Simulation summary

Q: What does r²SCAN give for cleavage along a (111) plane doped with Te at Cu sites in copper (Fm-3m) (1 Te per 4 primitive in-plane unit cells (planar density 4.52 × 10¹⁴ cm⁻²), electrically neutral cell, fracture plane between layers initially 2.06 Å apart) (remark: not checked against measurements)?
A: The energy per unit cross-sectional area to cleave into two relaxed surfaces is 1.022 J/m^2.